Computed values

Ta2VO6 (P42/mnm), Bi substituting for Ta, 1 in 8
functional: r2SCAN meta-GGA
remark: not the ground state
net spin moment of the cell: 10 μB
largest spin moment on one atom: 1.977 μB

MgZn3SeTe3 (R3m), neutral Zn-on-Te antisite (site 3 of 3), 32-atom cell
functional: DFT (PBEsol)
remark: doubtful
net spin moment of the cell: 0.221 μB
largest spin moment on one atom: 0.026 μB

C2KRb (No. 62), Ba-on-Rb substitution, 1 of 8 replaced
functional: r2SCAN+rVV10
net spin moment of the cell: 1 μB
largest spin moment on one atom: 0.136 μB

GaInP2 (No. 156), neutral P-site vacancy (next to 3 Ga and 1 In), supercell of 36 atoms
functional: DFT (PBEsol)
remark: doubtful
net spin moment of the cell: 0.249 μB
largest spin moment on one atom: 0.013 μB

InGa2AlAs4 (Pmm2), Cd substituting for In, 1 in 4
functional: DD-RSH-CAM
remark: doubtful
net spin moment of the cell: 0.500 μB
largest spin moment on one atom: 0.123 μB

MgRbSb (No. 129), neutral Sb-site vacancy, supercell of 48 atoms
functional: EV93
remark: doubtful: the moment doesn't fit the electron count, so bands are partly filled on this k-mesh
net spin moment of the cell: 0.740 μB
largest spin moment on one atom: 0.013 μB

GdRbTe4 (No. 125), Sr-on-Gd substitution, 1 of 4 replaced
functional: r2SCAN meta-GGA
remark: doubtful
net spin moment of the cell: 20.88 μB
largest spin moment on one atom: 7.103 μB

S4Te2W3 (No. 8), Bi-on-Te substitution (site 1 of 2), 1 of 6 replaced
functional: vdW-DF
remark: doubtful: the moment doesn't fit the electron count, so bands are partly filled on this k-mesh
net spin moment of the cell: 0.852 μB
largest spin moment on one atom: 0.168 μB

Na3MoCl6 (P-31c), neutral Na vacancy (site 1 of 2), 40-atom cell
functional: BEEF-vdW
net spin moment of the cell: 11 μB
largest spin moment on one atom: 2.496 μB

AuKRbSb (No. 11), Ca-on-Rb substitution, 1 of 8 replaced
functional: DFT-LDA
remark: doubtful
net spin moment of the cell: 0.001 μB
largest spin moment on one atom: 0.000 μB

MgS4Se4Zn7 (No. 1), Cu-on-Zn substitution (site 2 of 7), 1 of 14 replaced
functional: optPBE-vdW
remark: doubtful
net spin moment of the cell: 0.226 μB
largest spin moment on one atom: 0.070 μB

Ruddlesden-Popper barium orthostannate (No. 139), vanadium-on-Sn substitution, 1 of 5 replaced
functional: DFT (PBEsol)
net spin moment of the cell: 1 μB
largest spin moment on one atom: 0.799 μB